Computed values

[r2SCAN on r2SCAN+rVV10 geometries] Mo(110), with half a layer of O in threefold hollows (2×1), C atom (in C5HF6O2; bonded to H and 2 C) of reacted hexafluoroacetylacetone (enol) (split into C5HF6O2 (on Mo) and H (on O)), coverage 0.89 per nm² (remark: other products may be lower): C Bader charge (ground state) = 0.07 e, C Bader charge (core-hole state, incl. hole charge) = -1.25 e, Bader electrons gained by the adsorbate upon core-hole creation (overestimates the charge transfer) = 0.80
[r2SCAN on r2SCAN+rVV10 geometries] (101) surface of α-cristobalite SiO₂ with a single-silanol density of 4.9 nm⁻², C atom (in a molecule with no bond to the surface; bonded to 3 H and N; one of 6 alike) of intact adsorbed SiH(NMe2)3, at a coverage of 0.61/nm²: C Bader charge (ground state) = 0.42 e, C Bader charge (core-hole state, incl. hole charge) = -0.74 e, Bader electrons gained by the adsorbate upon core-hole creation (overestimates the charge transfer) = 0.05, range (max − min) of C 1s shifts over like atoms in the initial-state approximation = 0.30 eV